Calculated properties

LaFeSi (P4/nmm), no spin; GGA-PBE; crystal density 6.12 g/cm³; cohesive energy of the solid 5.15 eV/atom; electronic DOS g(EF) 0.95 per eV per atom
monoclinic ZrMoRu2P2 (P21/m); r²SCAN; crystal density 8.71 g/cm³; ΔE vs. competing phases -7 meV per atom; cohesive energy of the solid 6.01 eV/atom; electronic DOS g(EF) 0.44 per eV per atom
FeVO4 (Cmcm); r2SCAN+U; crystal density 3.96 g/cm³; ΔE vs. competing phases 4 meV per atom [observed: FeVO4 (P-1): density = 3.68 g/cm³]
cubic TiVTc2 (Fm-3m); r2SCAN+rVV10; crystal density 8.72 g/cm³; ΔE vs. competing phases -14 meV per atom; cohesive energy of the solid 6.29 eV/atom; electronic DOS g(EF) 0.70 per eV per atom
hexagonal V2CrB6 (P6/mmm); GGA-PBEsol; crystal density 5.31 g/cm³; electronic DOS g(EF) 0.42 per eV per atom
rhombohedral SrRuS2 (R-3m); r²SCAN; crystal density 5.56 g/cm³; ΔE vs. competing phases 259 meV per atom; cohesive energy of the solid 4.74 eV/atom
cubic Cs2BeGeO4 (F-43m); r²SCAN; crystal density 5.49 g/cm³; ΔE vs. competing phases 69 meV per atom; cohesive energy of the solid 4.65 eV/atom
NiCuAl4 (P4/mmm); r²SCAN; crystal density 4.15 g/cm³; ΔE vs. competing phases 40 meV per atom; cohesive energy of the solid 4.16 eV/atom; electronic DOS g(EF) 0.35 per eV per atom
trigonal RbNaThF6 (P-3); r²SCAN; crystal density 5.30 g/cm³; ΔE vs. competing phases -9 meV per atom; cohesive energy of the solid 5.31 eV/atom
tetragonal LaZrBi (I4/mmm); GGA-PBEsol; crystal density 8.60 g/cm³; electronic DOS g(EF) 1.09 per eV per atom
hexagonal La2Th5Si12 (P6/mmm); r2SCAN+rVV10; crystal density 7.10 g/cm³; cohesive energy of the solid 5.78 eV/atom; electronic DOS g(EF) 0.61 per eV per atom
tetragonal YScNi (P4/mbm); r²SCAN; crystal density 4.96 g/cm³; ΔE vs. competing phases 116 meV per atom; cohesive energy of the solid 4.46 eV/atom; electronic DOS g(EF) 1.13 per eV per atom
tetragonal CaAu2S2 (I41/amd); r²SCAN; crystal density 7.41 g/cm³; ΔE vs. competing phases 82 meV per atom; cohesive energy of the solid 3.94 eV/atom
trigonal EuGaGeH (P3m1); r²SCAN; crystal density 6.81 g/cm³; ΔE vs. competing phases -36 meV per atom; cohesive energy of the solid 3.42 eV/atom; electronic DOS g(EF) 0.05 per eV per atom
orthorhombic YHO (Pnma); r2SCAN+D4; crystal density 4.73 g/cm³; ΔE vs. competing phases -26 meV per atom
cubic NbRh3 (Pm-3m); GGA-PBE; crystal density 11.32 g/cm³; ΔE vs. competing phases 7 meV per atom; cohesive energy of the solid 6.58 eV/atom; electronic DOS g(EF) 0.56 per eV per atom
LaRu3C (Pm-3m); r²SCAN; crystal density 10.10 g/cm³; ΔE vs. competing phases 141 meV per atom; cohesive energy of the solid 6.13 eV/atom; electronic DOS g(EF) 0.48 per eV per atom
trigonal CuZnS2 (P3m1); r²SCAN; crystal density 4.38 g/cm³; ΔE vs. competing phases 17 meV per atom; cohesive energy of the solid 3.44 eV/atom; electronic DOS g(EF) 0.31 per eV per atom
Na4MoO5 (P-1); r²SCAN; crystal density 3.74 g/cm³; ΔE vs. competing phases -88 meV per atom; cohesive energy of the solid 4.48 eV/atom
monoclinic NaTl2F4 (C2/m); r2SCAN+rVV10; crystal density 7.00 g/cm³; ΔE vs. competing phases 43 meV per atom; cohesive energy of the solid 3.59 eV/atom
WOS2 (Pmn21); r2SCAN+D4; crystal density 6.46 g/cm³; ΔE vs. competing phases 484 meV per atom
monoclinic PbV2O6 (C2/m); r2SCAN+U; crystal density 5.72 g/cm³; ΔE vs. competing phases 23 meV per atom [observed: PbV2O6 (Pnma): density = 5.88 g/cm³]
SrZn (Pnma); r²SCAN; crystal density 4.04 g/cm³; cohesive energy of the solid 1.83 eV/atom
monoclinic Li2PdCl6 (C2); r2SCAN+rVV10; crystal density 2.91 g/cm³; cohesive energy of the solid 3.00 eV/atom
orthorhombic Sr2ZnF6 (Ccce); r²SCAN; crystal density 4.39 g/cm³; ΔE vs. competing phases 15 meV per atom; cohesive energy of the solid 4.82 eV/atom
orthorhombic ScIrB4 (Immm); r²SCAN; crystal density 8.38 g/cm³; ΔE vs. competing phases 295 meV per atom; cohesive energy of the solid 6.33 eV/atom; electronic DOS g(EF) 0.21 per eV per atom
hexagonal LuCu2InO4 (P-6m2); r²SCAN; crystal density 7.09 g/cm³; ΔE vs. competing phases 31 meV per atom; cohesive energy of the solid 5.18 eV/atom
rhombohedral ZnIn2S4 (R3m); r2SCAN+rVV10; crystal density 4.47 g/cm³; cohesive energy of the solid 3.50 eV/atom [observed: density = 4.42 g/cm³ ((III)a layered polytype)]
monoclinic AlTaO4 (C2/m); r²SCAN; crystal density 6.41 g/cm³; ΔE vs. competing phases 10 meV per atom; cohesive energy of the solid 7.00 eV/atom [observed: AlTaO4 (alumotantite, Pbcn): density = 7.47 g/cm³]
rhombohedral MgTeF6 (R-3); r²SCAN; crystal density 3.86 g/cm³; ΔE vs. competing phases 101 meV per atom; cohesive energy of the solid 3.89 eV/atom
rhombohedral BaTh3Au2Ge4 (R-3m); r²SCAN; crystal density 9.46 g/cm³; cohesive energy of the solid 5.08 eV/atom; electronic DOS g(EF) 0.30 per eV per atom
Cu2SiSe3 (Cc); r2SCAN+rVV10; crystal density 5.32 g/cm³; ΔE vs. competing phases 17 meV per atom; cohesive energy of the solid 3.87 eV/atom [observed: density = 5.15 g/cm³ (β, monoclinic)]